H2* → 2 H* over diene-covered Ru(10-15) at a dmbd density of 1.8 nm⁻², 1.69 nm² cell, dmbd: 2,3-dimethylbutadiene by RPBE//rev-vdW-DF2 (remark: not checked against measurements; an adsorbed state may be short-lived; it may split as it lands) -> reaction energy (each species adsorbed separately) -0.69 eV
low-density amorphous InGaZnO4 (5.53 g/cm³), O atom (bonded to 2 Ga and 1 Zn; to 1 In, 2 Ga and 1 Zn without the defect; 3.92 Å from the defect) at an O vacancy with one H 2.7 Å away (charge -1; as H on metal; the missing O was bonded to 2 In and 1 Zn; the metals nearest to the vacant site are Zn at 1.7 Å, In at 1.7 Å, In at 2.3 Å, Zn at 3.2 Å and In at 3.3 Å) by r2SCAN (remark: such values missed their lab check; a learned potential made the glass; metals trap two of the electrons, and in HSE06 such forms are almost never as stable as charge +1; the sign means little, as η is near 1) -> quadrupole coupling C_Q of ¹⁷O 2.63 MHz, field-gradient asymmetry η 0.94
GaAs (gallium monoarsenide) (F-43m), N on As's site at the Ga core of the perfect 60° dislocation, Burgers vector 1/2⟨110⟩, line along ⟨110⟩, glide plane (111), core structure: glide set, with a 5/7 ring and a single period, one defect per 16.0 Å of line by r2SCAN (remark: this method missed its lab check in Si) -> binding energy to the dislocation (positive if they attract, charge 0) 0.99 eV
a-In–Ga–Zn–O with cation ratio In:Ga:Zn = 3:2:1, In atom (with a share of the trapped electrons; neighbours O at 2.15, 2.21 and 2.22 Å; nearest metal Ga at 2.69 Å; 3.52 Å from the defect) at interstitial H (charge -1; as a hydroxyl; nearest metals Ga at 2.6 Å, Ga at 2.6 Å, In at 2.6 Å, Ga at 2.6 Å and In at 2.7 Å) by LAK on r2SCAN geometries (remark: such values missed their lab check, which had only other elements; a learned potential made the glass; it may ionize in a larger cell; metals trap two of the electrons, and in HSE06 such forms are almost never as stable as charge +1) -> quadrupole coupling C_Q of ¹¹⁵In -217 MHz, field-gradient asymmetry η 0.58
the reaction H2* → 2 H* on Rh(211) precovered with 2.2 (EtCp) per nm², 1.78 nm² cell by harmonic transition-state theory on RPBE//rev-vdW-DF2 (remark: the layer rearranges into a higher form than its reference, and a lower one may exist; the search may have missed a lower arrangement of the layer) -> log10 of the backward rate constant in s⁻¹ (300 °C, per site at unit coverages) 5.6, log10 of the reaction probability per collision from the gas (300 °C, if the layer doesn't block it) -4.2
wurtzite AlN (P63mc), B on Al's site next to Sc on Al's site, charge 0 by r2SCAN (remark: such values missed their lab check) -> initial-state N 1s binding-energy shift from the perfect crystal (one atom 3.4 Å from the defect's centre, the lower in value of 2 sorts there) -0.21 eV, initial-state N 1s binding-energy shift from the perfect crystal (one atom 3.4 Å from the defect's centre, the higher in value of 2 sorts there) 0.36 eV, initial-state N 1s binding-energy shift from the perfect crystal (one atom 3.5 Å from the defect's centre) -0.27 eV
a free-standing (101) film of 5 cation layers cut from tetragonal (P42/nmc) HfO2, indexed on a 3.6 × 3.6 × 5.2 Å cell, with 4 × (O added as a peroxide) on each face per 45 Å² cell by r2SCAN+rVV10 (remark: not checked against measurements; it may have no barrier to the lower form; only metastable) -> effective coordination number in cation layer 1 (counted from the surface, mean of both faces) 7.2, effective coordination number in cation layer 2 (counted from the surface, mean of both faces) 6.6, effective coordination number in cation layer 3 (counted from the surface, mean of both faces) 6.8
polar orthorhombic (Pca21) HfO2 with La on 6.25% of the cation sites and compensating vacancies on 1.56% of the O sites, (111) layer under equibiaxial strain of +2%, one Hf30La2O63 special quasi-random cell, domain-wall-free switching with interchange of spacer and polar sublayers by HSE06 on r2SCAN+rVV10 geometries (remark: not checked against measurements; may be too low, as this method's own top may lie elsewhere; another path to the same state is lower) -> switching barrier 35.0 meV per formula unit
4H-carborundum (P63mc), Si-site vanadium adjacent to a C-site vacancy, in the hh configuration (C on h, Si on h), M = 1 μB (q = +2) and 2 μB (q = +1), metastable structure at q = +2 by r2SCAN (remark: one charge would lose its carrier to a band; such energies were too low in their lab check) -> vertical emission energy if radiative (electron capture at charge +2) 2.44 eV, vertical photoionization energy (hole release from charge +2) 0.17 eV
amorphous SiO2 with 4.1 OH per nm², band of the O-H stretch of OH bonded to Si (one mode per cell) at the reacting site before the step O-H* + O-Hf(OH)3* → (O)2Hf(OH)2* + H2O (earlier: HfCl4 binds at O-H and loses Cl as HCl, then H2O replaces the grafted group's Cl with OH, releasing HCl (three times)), 1.5 nm² cell by rev-vdW-DF2 (remark: one small patch, and a learned potential made the glass) -> mean length of the stretching bonds 0.971 Å
bixbyite yttrium sesquioxide, Y-site Zr, Y site with O coordination number 6 and average bond distance 2.28 Å, supercell moment 1 μB for charge 0, 0 μB for charge -1, metastable atomic arrangement for charge -1 by r2SCAN (remark: the host also self-traps holes; such energies were too low in their lab check) -> vertical emission energy if radiative (hole capture at charge -1) 3.70 eV
hydroxylated hexagonal La2O3(0001) (10.0 OH/nm²), Zr atom (in C4H13N2OZr; bonded to 2 N and O, and to 3 O of the surface) of the adsorbed product of the step O-Zr(NMe2)3* + H2O → O-Zr(NMe2)2(OH)* + HNMe2 (earlier: Zr(NMe2)4 binds at O-H and loses NMe2 as HNMe2), coverage = 0.83/nm2 by PBEsol ΔSCF on r2SCAN+rVV10 geometries (remark: not checked against measurements; one of several forms of this termination; the surface is metastable, as it has a lower form; the product may have lower forms; a little less sure, as it converged slowly; less sure for a transition metal in a compound) -> core-level Zr 3d5/2 binding-energy shift (relative to Zr bonded to 4 N in gaseous Zr(NMe2)4) -1.09 eV